Formula	Symmetry	System	Theory	Remark	Result	experiment
double perovskite Sr2GaTaO6	No. 225	biaxial ε∥ = +3%, (110) plane	PBEsol	-	density 6.796 g/cm³; mean distance to the nearest neighbour 2.136 Å; shortest distance from Ta to its first shell of neighbours 1.985 Å; longest distance from Ta to its first shell of neighbours 2.006 Å; strain normal to the (110) plane -2.010 %	-
strontium silver zirconium selenide (SrAg2ZrSe4)	No. 35	-	PBE	-	density 5.691 g/cm³; mean distance to the nearest neighbour 2.689 Å; lattice constant a 9.168 Å; lattice constant b 9.808 Å; lattice constant c 4.611 Å; mean distance from the Se site to its first shell of neighbours 2.747 Å	-
TiHfCN	No. 156	-	PBEsol	-	density 9.387 g/cm³; mean distance to the nearest neighbour 2.217 Å; lattice constant a 3.044 Å; lattice constant c 5.563 Å; mean distance from the Hf site to its 6 nearest neighbours 2.281 Å	-
ZrSiO4	No. 26	-	PBEsol	-	density 3.385 g/cm³; mean distance to the nearest neighbour 1.792 Å; lattice constant a 3.740 Å; lattice constant b 8.687 Å; lattice constant c 5.535 Å; mean distance from the Si site to its 5 nearest neighbours 1.756 Å	ZrSiO4 (phase not stated): density = 4.69 g/cm³
SnSbBr	No. 156	-	r2SCAN+rVV10	-	density 5.503 g/cm³; mean distance to the nearest neighbour 2.940 Å; lattice constant a 4.288 Å; lattice constant c 6.070 Å; mean distance from the Sb site to its 3 nearest neighbours 2.814 Å	-
gallium tantalum oxide (GaTaO4)	No. 36	-	PBE	-	density 6.714 g/cm³; mean distance to the nearest neighbour 1.906 Å; lattice constant a 3.728 Å; lattice constant b 16.15 Å; lattice constant c 5.172 Å; mean distance from the Ga site to its 6 nearest neighbours 2.170 Å	-
magnesium zinc aluminum sulfide (MgZnAl4S8)	No. 216	-	PBEsol	-	density 2.957 g/cm³; mean distance to the nearest neighbour 2.374 Å; lattice constant a 10.07 Å; mean distance from the S site to its 4 nearest neighbours 2.402 Å	-
Ga2B2AsPSb2	No. 6	-	PBE	-	density 5.191 g/cm³; mean distance to the nearest neighbour 2.247 Å; lattice constant a 6.795 Å; lattice constant b 3.790 Å; lattice constant c 6.808 Å; β of the conventional cell 111.3 °	-
zinc blende GaSb	No. 216	-	r2SCAN	doubtful	density 5.503 g/cm³	density = 5.619 g/cm³ (sphalerite)
Mg2Zn2Se3Te	P3m1	-	PBE	-	density 4.203 g/cm³; mean distance to the nearest neighbour 2.563 Å; lattice constant a 4.219 Å; lattice constant c 13.94 Å; mean distance from the Zn site to its 4 nearest neighbours 2.558 Å	-
gallium nitride (GaN)	No. 194	-	rev-vdW-DF2	-	density 4.412 g/cm³; mean distance to the nearest neighbour 1.848 Å; lattice constant a 3.201 Å; lattice constant c 7.101 Å; mean distance from the Ga site to its 3 nearest neighbours 1.848 Å	GaN (P63mc): density = 6.15 g/cm³ (298 K)
Co3Ni4Al4 intermetallic	No. 156	-	PBEsol	-	density 6.684 g/cm³; mean distance to the nearest neighbour 2.361 Å; lattice constant a 3.940 Å; lattice constant c 9.602 Å; mean distance from the Al site to its first shell of neighbours 2.510 Å	-
RbCsGeF6	No. 156	-	PBE	-	density 3.950 g/cm³; mean distance to the nearest neighbour 2.112 Å; lattice constant a 6.107 Å; mean distance from the Cs site to its 12 nearest neighbours 3.232 Å	-
Cd4SeTe3	No. 9	-	PBEsol	-	density 5.792 g/cm³; mean distance to the nearest neighbour 2.727 Å; lattice constant a 9.027 Å; lattice constant b 15.66 Å; lattice constant c 8.664 Å; β of the conventional cell 121.4 °	-
B1 ScN	-	-	PBE	-	density 4.247 g/cm³; mean distance to the nearest neighbour 2.259 Å; lattice constant a 4.518 Å; mean distance from the Sc site to its 6 nearest neighbours 2.259 Å	density = 4.21 g/cm³ (B1), a = 4.505 Å (NaCl type)
MgGeZn2O4	No. 6	-	PBEsol	-	density 4.786 g/cm³; mean distance to the nearest neighbour 1.966 Å; lattice constant a 5.327 Å; lattice constant b 3.288 Å; lattice constant c 5.804 Å; β of the conventional cell 95.32 °	-